Compound  Space group  Case  Method  Result
In3NAsSb  Cm  -  LDA  electronic density of states near the Fermi level (within about 0.4 eV) 0.140 states/eV per atom
Hf2S3Se  Pm  two-dimensional crystal, 3-layer  PET-OMat-S+D3(BJ) (machine-learned potential)  cleavage energy 0.43 J/m^2
AgZn4  C2/m  -  r²SCAN  electronic density of states near the Fermi level (within about 0.2 eV) 0.245 states/eV per atom
AlAu8Pd2  P-1  V_Au^× defect (site 4 of 4), relative to the pure elements, supercell of 33 atoms  r²SCAN  defect formation energy 0.42 eV